DFT results

DFT-PBEsol predicts that a Ca substitutional on Mg (Ca_Mg) (next to 1 Al, 4 Cu and 8 Mg) in AlCuMg2 (P4mm) (1 in every 16 substituted) has an energy of substitution of 0.1 eV.
vdW-DF-C09 gives Mn substituting for V in ZrNbV4 (F-43m) (1 in 16) (remark: doubtful: it includes the strain energy of another functional's geometry) an energy of substitution of -0.9 eV.
DFT-HSE06 gives Mg substituting for Ti in La3TiSb5 (P63/mcm) (1 in 4) an energy of substitution of 1.0 eV.
DFT-PBEsol predicts that a substitutional Al atom (Al_Ti) in hexagonal close-packed titanium (1 in every 36 substituted) has an energy of substitution of -0.9 eV.
DFT-r2SCAN predicts that Sn substituting for C in Si4CGe3 (P3m1) (1 in 4) has an energy of substitution of -2.6 eV.
DFT-HSE06 predicts that a Ti substitutional on Ta (Ti_Ta) in BiLi2O6Ta (R3) (1 in every 4 substituted) (remark: doubtful: it includes the strain energy of another functional's geometry) has an energy of substitution of 3.2 eV.
DFT-PBEsol gives a Sn substitutional on Sb (Sn_Sb) in CaHSbZn (R3m) (1 in every 8 substituted) an energy of substitution of 0.9 eV.
MACE-MPA-0 (machine-learned potential) gives Si substituting for Sn in CaLa2CSn (P2/m) (1 in 6) an energy of substitution of 1.0 eV.
DFT-PBEsol gives a Se substitutional on Al (Se_Al) in 2H delafossite silver aluminum oxide (1 in every 8 substituted) an energy of substitution of 8.8 eV.
r²SCAN+D3(BJ)-ATM gives a Bi substitutional on vanadium (Bi_V) (site 1 of 9) in Te8V9 (P1) (1 in every 18 substituted) (remark: doubtful: it includes the strain energy of another functional's geometry) an energy of substitution of -1.3 eV.
DFT-PBEsol gives a Mn substitutional on Al (Mn_Al) in B2 ruthenium monoaluminide (1 in every 16 substituted) an energy of substitution of 1.1 eV.
r²SCAN+SOC predicts that a Cd substitutional on Ga (Cd_Ga) (site 1 of 3) in AlGa3P2Sb2 (R3m) (1 in every 12 substituted) (remark: doubtful: it includes the strain energy of another functional's geometry) has an energy of substitution of 0.3 eV.